First-principles data

Compound, Space group, Theory, Result, expt.
GdNiO2, C2/m, r²SCAN+DMFT at 600 K with no U on the anions, photon energy at which an insulator's DMFT absorption coefficient reaches 5 μm⁻¹ 3.1 eV; solar-weighted absorptance of a 200 nm layer from dynamical mean-field theory 17 %; α_DMFT(λ = 633 nm) 1.8 per μm; 633 nm optical reflectivity within DMFT 15 %; paramagnetic-phase gap from DMFT optics 1.8 eV, -
rock-salt MnO, Fm-3m, PBEsol+DMFT at 600 K with no U on the anions, photon energy at which an insulator's DMFT absorption coefficient reaches 5 μm⁻¹ 3.3 eV; α_DMFT(λ = 633 nm) 0.1 per μm; 633 nm optical reflectivity within DMFT 13 %; paramagnetic-phase gap from DMFT optics 1.3 eV; solar-weighted absorptance of a 200 nm layer from dynamical mean-field theory 7 %, band gap 3.7 eV